First-principles data

Formula, Symmetry, Case, Theory, Remark, Isotropic hyperfine coupling constant of ⁶⁷Zn [MHz], Axial component (A∥ − A_iso)/2 of the ⁶⁷Zn hyperfine tensor [MHz]
wurtzite zinc oxide, P6_3mc, "v(O)–v(O) complex, charge +1, spin 1/2, about C1 symmetry, nucleus: Zn with 3 O at 1.95 to 1.97 Å, 5.58 Å from the atom with the most spin", DFT-HSE06, this charge is never the stable one; the isotropic part lacks core polarization, 34.5, 1.53